Computed values

Calculations on a freestanding (10-10) thin film (t = 1.26 nm) of WC [No. 187] (10 atomic layers, unlike faces with the top one C-terminated, in a competing spin state with moments of up to 0.2 μB that sum to 0.11 μB) with r²SCAN (remark: magnetic here, unlike the bulk, perhaps spuriously; functionals differ widely on its moments) yield a relative energy per 10-atom cell (above its spin state with moments of up to 0.2 μB that sum to 0.21 μB) of -0.001 eV.